Cs2Pd3Hg4Pb [#166]; DFT (r2SCAN); E_form -0.28 eV/atom
GaAs, doped with 10^19.09 cm⁻³ Be, grown at 880 °C with anion share 0.53 and 10^−1 bar of hydrogen, annealed at 550 °C; VASP (PBEsol); base-10 logarithm of the hole concentration per cm³ 19.09; acceptor ionization energy 0.0202 eV; log₁₀ of the charge carried by compensating defects in e per cm³ 14.48; chemical potential excess over saturation -0.875 eV
BeAlB [#216]; hybrid DFT (HSE06); calculated direct gap Eg^dir 2.94 eV
Mg2OCl2 [R-3m]; optB86b-vdW; E_form -2.26 eV/atom; vs experimental value: Mg2OCl2 (phase not stated): formation enthalpy = -1306.8 kJ/mol (298 K)
Mg2GeSe4 [#82]; HSE06+D3; net magnetization 0.00 μB/atom
BaPtP [P213], face: (1 1 0); r²SCAN, with faces that a learned potential relaxed and DFT didn't; 5 nm particle formation energy from slabs optimized with a machine learning potential rather than DFT -1.081 eV/atom
CeZrSb [P4/nmm]; the free ion's multiplets; theoretical free-ion effective moment per f ion at 300 K 2.6 μ_B
H2P–Si–Si(O)(O)–OCH3 dimers; VASP (PBE, half hole); shift of the oxygen 1s core level 0.38 eV; shift in 2p binding energy of the Si atom on the left 0.50 eV; Si 2p XPS shift of the right-hand atom 2.85 eV
AuInO2 [#194]; DFT (r2SCAN); ρ_calc 9.68 g cm⁻³; energy above the convex hull of competing phases 26 meV per atom; cohesive energy (E_coh) 4.05 eV/atom
AlPaO4 [I41/a]; DFT (r2SCAN); net magnetization 0.00 μB/atom
thorium nitride chloride (ThNCl) [#129]; DFT (r2SCAN); ρ_calc 7.98 g cm⁻³; energy above the convex hull of competing phases -318 meV per atom; cohesive energy (E_coh) 6.45 eV/atom
BaPdAl [#109]; DFT (r2SCAN); E_form -0.52 eV/atom